formula	symmetry	functional	minimum manganese–oxygen bond distance d_min [angstrom]	minimum holmium–oxygen bond distance d_min [angstrom]
HoMnO3	Pnma	r²SCAN+U	1.91	2.23